DD-PBE0 run on one F atom replacing one O atom in a-InGaZnO₄ at a reduced density of 5.24 g/cm³, O site originally coordinated by Ga (1.83 Å), Zn (1.98 Å) and In (2.05 Å) (remark: a learned potential made the glass; not checked against measurements; one site in one model) finished: Fermi level, counted upwards from the conduction band minimum, at which the ion takes two electrons and parts into a neutral O vacancy and a distant ion (charge +1) = -0.28 eV
HISS run on Cl-for-O substitution in amorphous In-Ga oxide with 3 In to every 1 Ga, O site originally coordinated by two Ga at 1.84 and 1.88 Å and one In at 2.18 Å (remark: a learned potential made the glass; not checked against measurements; one site in one model) finished: Fermi level, counted upwards from the conduction band minimum, at which the ion takes two electrons and parts into a neutral O vacancy and a distant ion (charge +1) = 0.17 eV
HSE06 (relaxed in HSE06) run on Cl on O's site in amorphous In-Ga oxide (In:Ga = 2:1), at an O site originally bonded to Ga at 1.86 Å, Ga at 1.94 Å, In at 2.26 Å (remark: a learned potential made the glass; not checked against measurements; one site in one model; includes a lasting rearrangement of the glass) finished: Fermi level, counted upwards from the conduction band minimum, at which the ion takes two electrons and parts into a neutral O vacancy and a distant ion (charge +1) = 1.17 eV
HSE06 (relaxed in HSE06) run on F on O's site in amorphous In2O3, at an O site originally bonded to In at 2.09 Å, In at 2.14 Å, In at 2.21 Å, In at 2.27 Å (remark: a learned potential made the glass; not checked against measurements; one site in one model) finished: Fermi level, counted upwards from the conduction band minimum, at which the ion takes two electrons and parts into a neutral O vacancy and a distant ion (charge +1) = 0.82 eV